DFT results

Calculations on Ta5TiGa2C2 (space group Amm2, orthorhombic) with DFT-r2SCAN yield a Debye temperature (elastic) of 401.0 K.

Calculations on La2Rh4CoBi3 (space group P-4m2, tetragonal) with DFT-r2SCAN yield a Debye temperature (elastic) of 192.8 K.

With DFT-PBEsol, we obtain for MgLa2 (space group I4/mmm) a Debye temperature (elastic) of 181.8 K.

With DFT-r2SCAN, we obtain for Sc3Au2Al2Zn2 (space group Cm, monoclinic) a Debye temperature (elastic) of 345.5 K.

With DFT-r2SCAN, we obtain for Cu2SiSe3 (space group Cc, monoclinic) a Debye temperature (elastic) of 298.7 K.

Calculations on Ba2Li2HfS5 (space group C2/m, monoclinic) with DFT-r2SCAN yield a Debye temperature (elastic) of 287.8 K.

Calculations on Ti2W5 (space group C2/m) with DFT-PBEsol yield a Debye temperature (elastic) of 334.0 K.

With DFT-PBEsol, we obtain for NbVIr10 (space group C2/m, monoclinic) a Debye temperature (elastic) of 453.8 K.

Calculations on FePdSe4 (space group P2_1/c, monoclinic) with DFT-r2SCAN yield a Debye temperature (elastic) of 323.6 K.

Calculations on Ti3Rh (space group Cmcm) with DFT-PBEsol yield a Debye temperature (elastic) of 412.5 K.

Calculations on Sc2Cu (space group I4/mmm, tetragonal) with DFT-PBEsol yield a Debye temperature (elastic) of 349.6 K.

With DFT-HSE06, we obtain for CrGa (space group P4/nmm) a Debye temperature (elastic) of 488.3 K.

With DFT-PBEsol, we obtain for K4Co7O16 (space group P2_1, monoclinic) a Debye temperature (elastic) of 378.8 K.

With DFT-PBEsol, we obtain for Pd2AgSn (space group P4/mmm, tetragonal) a Debye temperature (elastic) of 250.5 K.

Measurements on MoC (phase not stated) find a Debye temperature of 620 K. Calculations on gamma-MoC (space group P-6m2) with DFT-PBEsol yield a Debye temperature (elastic) of 818.5 K.

With PET-OMat-S (machine-learned potential), we obtain for In3Ga3Al4P6As4 (space group Cm) a Debye temperature (elastic) of 353.5 K.

Calculations on BaAl2ZrO6 (space group R-3) with DFT-PBEsol yield a Debye temperature (elastic) of 480.3 K.

With DFT-r2SCAN, we obtain for γ-Na2UF6 a Debye temperature (elastic) of 298.7 K.

Calculations on IrBiTe (space group Pmn2_1, orthorhombic) with DFT-r2SCAN yield a Debye temperature (elastic) of 263.1 K.

Calculations on SrLa2PbO6 (space group R-3, rhombohedral) with DFT-PBEsol yield a Debye temperature (elastic) of 326.3 K.

Calculations on RhIn2 (space group Fmmm, orthorhombic) with PET-OMat-S (machine-learned potential) yield a Debye temperature (elastic) of 242.8 K.

Calculations on V4Pt (space group Fmmm, orthorhombic) (P = 12 GPa) with DFT-r2SCAN yield a Debye temperature (elastic) of 355.2 K.

Calculations on Zr2NbCo2 (space group Immm) with DFT-HSE06 yield a Debye temperature (elastic) of 316.2 K.

With DFT-PBEsol, we obtain for ScPtPd2 (space group P4/mmm, tetragonal) a Debye temperature (elastic) of 346.4 K.

Calculations on VPt2Al4 (space group R-3m, rhombohedral) with DFT-r2SCAN (remark: not the ground state) yield a Debye temperature (elastic) of 424.9 K.

Calculations on AuPbSeF (space group P4/nmm, tetragonal) with DFT-r2SCAN yield a Debye temperature (elastic) of 184.6 K.

With DFT-r2SCAN, we obtain for MoAs (space group Cmcm, orthorhombic) a Debye temperature (elastic) of 427.0 K.

With DFT-r2SCAN, we obtain for Sr2CaIrS6 (space group P2_1/c, monoclinic) a Debye temperature (elastic) of 273.7 K.

Calculations on FeSbP (space group Pmn2_1, orthorhombic) with DFT-r2SCAN yield a Debye temperature (elastic) of 508.1 K.

Calculations on Ga2BPAs2 (space group Imm2) with PET-OMAD-S (machine-learned potential) yield a Debye temperature (elastic) of 411.5 K.

Calculations on CsBiS2 (space group R3m, rhombohedral) with DFT-HSE06 yield a Debye temperature (elastic) of 205.7 K.

Calculations on Ti3NbC3 (space group Cmcm, orthorhombic) with DFT-r2SCAN yield a Debye temperature (elastic) of 736.1 K.